Simulation summary

formula; case; theory; remark; ¹⁷O quadrupolar coupling constant C_Q [MHz]
amorphous InGaZnO4 of low density (4.75 g/cm³); "O atom (bonded to 1 In and 2 Ga; 2.50 Å from the defect) at an O vacancy holding one H (charge -1; as H on metal; the missing O was bonded to 1 In, 2 Ga and 1 Zn; nearest metals Ga at 1.9 Å, Ga at 2.2 Å, In at 2.3 Å, Ga at 2.9 Å and Zn at 3.0 Å)"; HSE06 on r²SCAN geometries; "such values missed their lab check; a learned potential made the glass; metals trap two of the electrons, and in HSE06 such forms are almost never as stable as charge +1"; 5.67